Simulation summary

* a single Cu adatom at a B step (with a triangular microfacet), with Ta in every second site of its edge, of Cu(111): transition-state theory on RPBE with r²SCAN+rVV10's prefactor (remark: the same calculation in r2SCAN+rVV10 missed its lab check on barriers; the adatom is metastable, as it's lower once it enters or rearranges the surface; the added element's arrangement is assumed) rate per path of descending the step by a hop (25 °C) 3e+10 s⁻¹, rate per path of descending the step by a hop (100 °C) 7.3e+10 s⁻¹
* the reaction CH3N(CH2)CH3* + O* → CH3N(CH2)CH2* + OH* on Mo(110): RPBE//rev-vdW-DF2 (remark: not checked against measurements) reaction energy (each species adsorbed separately) 0.77 eV
* tungsten-doped R3m InGaZnO4 with a dopant concentration of 1.4×10²¹ cm⁻³ (11.1% of the gallium sites), layered Ga/Zn ordering, periodically repeated neutral impurities of C_s symmetry, r2SCAN lattice of the pure host crystal, spin-orbit coupling not included: HSE06 on r²SCAN geometries (remark: not checked against measurements; another form is close in energy, and other methods may prefer it) band velocity relative to the undoped band's (corrected for the array's band folding, at the Fermi surface) 1, spectral weight kept by the unfolded band (at the Fermi surface) 96 %, share of the band on W (at the Fermi surface) 2.4 %, share of the band on the replaced atom before doping (at the Fermi surface) 1.8 %
* gas-phase silylation Si(CH3)3(N(CH3)2) + SiH4 → CH3Si(CH3)2SiH3 + HN(CH3)2: transition-state theory with Eckart tunneling on CCSD(T)//ωB97X-D3(BJ) (remark: not checked against measurements) log10 of the rate constant in cm³ molecule⁻¹ s⁻¹ (100 °C, high-pressure limit) -41.3, log10 of the rate constant in cm³ molecule⁻¹ s⁻¹ (200 °C, high-pressure limit) -35.5, log10 of the rate constant in cm³ molecule⁻¹ s⁻¹ (300 °C, high-pressure limit) -31.6, log10 of the rate constant in cm³ molecule⁻¹ s⁻¹ (400 °C, high-pressure limit) -28.9
* Al(CH3)2Cp adsorbed on Al-terminated θ-CuAl2(001): rev-vdW-DF2 (remark: this method missed its lab check) formation energy (against Al(CH3)2Cp(g)) -1.01 eV, formation energy (against Al(s), CH4(g) and H2(g)) 6.04 eV
* α-cristobalite SiO2(101) with 4.9 single silanols per nm², reaction O-SiMe3* + N2O → O-SiMe2(OMe)* + N2 (oxidant's insertion; following O-H* + SiMe3(NMe2) → O-SiMe3* + HNMe2; the grafted Si is bonded to one O of the surface), 1.63 nm² cell: r²SCAN+rVV10 (remark: not checked against measurements) adsorption energy before reaction (negative if bound) -0.31 eV, reaction energy (from the separated reactants to the separated products) -3.04 eV, reaction energy (from the separated reactants to the separated products, at the best site found) -3.09 eV, reaction energy (from the separated reactants to the adsorbed products, before desorption) -3.19 eV, desorption energy of the gaseous product 0.15 eV
* first transition state for Ge–Si bond cleavage in GeH(SiH3)(OH)-SiH3 (SiGe cluster model) by HF in water, 3 further explicit waters, etchant at 1 mol/L, associative path; at this point: Ge-F forms and 4 H transfers: B3LYP-D4/C-PCM Ge-Si distance (bond to the leaving group) 2.387 Å, magnitude of the imaginary frequency 488 cm-1, Ge-F distance (forming bond) 2.241 Å, angle between the forming bond and the bond to the leaving group 85 degrees
* monoclinic (P21/c) ZrO2 with Te on 12.5% of the cation sites, stress-free, one quasi-random Zr28Te4O64 cell: HSE06 on r²SCAN+rVV10 geometries (remark: not checked against measurements) energy relative to the polar Pca21 phase -66.4 meV per formula unit
* amorphous HfO2 with 6.7 OH/nm², reaction O-[C3H7Cl2Si]* + Hf(NMe2)4 → O-Hf(NMe2)3* + [C3H7Cl2Si]NMe2* (Hf(NMe2)4 = tetrakis(dimethylamido)hafnium) at a full inhibitor layer of trichloro(propyl)silane (bound by Si(nPr)Cl3 + H* → SiC3H7Cl2* + HCl; 2.5 per nm²), less one molecule per cell,, cell footprint 1.19 nm², gas pressure set to 10 Pa: transition-state theory on r²SCAN+rVV10 (remark: not checked against measurements; a higher saddle may lie on the way; an unconfirmed saddle; one patch of a glass that a learned potential made; with estimated vibrations) log10 of the prefactor of the reaction from the adsorbed state in s⁻¹ (250 °C) 10.6, log10 of the rate constant of the reaction from the adsorbed state in s⁻¹ (250 °C) 4.1
* organosilicate glass (SiCOH) with two methyl groups to three Si (modelled as Si27C18O45H54), reaction Si-O + HCl → Si-Cl + H-O of one molecule with one Si-O bond, at one 1.65 Å bond picked for a low transition state, with the attacked Si bonded to 3 O and 1 C, and the leaving O to 2 Si at an angle of 127° to the bond: transition-state theory on r²SCAN+rVV10 (remark: not checked against measurements; the glass is a bond-switching model; rough, as the saddle's unstable mode wasn't resolved; no tunnelling or back reaction) log10 of the prefactor in s⁻¹ (including the zero-point term, 900 °C) 11.8
* bare Ge(100) in the p(2×2) buckled-dimer reconstruction, reaction GeH4 → GeH3* + H*, lateral cell area: 1.28 nm²: optB88-vdW//r²SCAN+rVV10 (remark: r2SCAN+rVV10 missed its lab check on barriers; a lower path may exist) activation barrier (from the adsorbed state) 0.61 eV, transition-state energy (relative to the separated reactants) 0.26 eV
* gas-phase ion-pair formation e⁻ + Ge2 → Ge⁺ + Ge⁻ + e⁻, parent molecule: digermanium: ωB97M-V//ωB97X-D3(BJ) (remark: not checked against measurements) thermochemical threshold energy at 0 K 9.09 eV
* exchange reaction MoCl4(g) + BH3(g) → MoHCl3(g) + BH2Cl(g): ωB97X-D3(BJ) Mo-Cl distance (reacting bond in the first reactant) 2.22 Å, Mo-Cl Mayer bond order (reacting bond in the first reactant) 1.12, Hirshfeld charge on the Mo in the first reactant 0.61 e, B-H distance (reacting bond in the second reactant) 1.20 Å, B-H Mayer bond order (reacting bond in the second reactant) 0.98, Hirshfeld charge on the B in the second reactant 0.18 e
* isolated Cu⁰–Cs⁰ atom pair, lowest-energy state found, zero impact parameter, as a function of c.m. collision energy: scalar-relativistic MP2 (remark: not checked against measurements) distance of closest approach (at 1 eV) 2.015 Å, distance of closest approach (at 3 eV) 1.857 Å, distance of closest approach (at 10 eV) 1.622 Å, distance of closest approach (at 30 eV) 1.378 Å, distance of closest approach (at 100 eV) 1.105 Å
* Mo at the coincidence interface between Ru(0001) and β-Si3N4(0001), 1 solute per 1.58 nm², 25:3 surface unit cell match, twist angle 30°, Si3N4 strain 2.6% and 2.6%: GGA-PBEsol (remark: the same calculation in r2SCAN missed its lab check; an idealized interface, with no sites tried inside the Si3N4; includes a transfer of charge that parted faces wouldn't have) Rice-Wang change in the work of separation per solute atom (negative if embrittling) (solute on the Si3N4 fracture surface) 2.51 eV
* F adsorbed on clean Ir(111), coverage 15.7 nm⁻², reaction F(g) → F(surface), lateral cell area of 0.76 nm²: rev-vdW-DF2//r²SCAN+rVV10 (remark: r2SCAN+rVV10 missed its lab check) mean reaction energy (from zero up to this coverage) -3.58 eV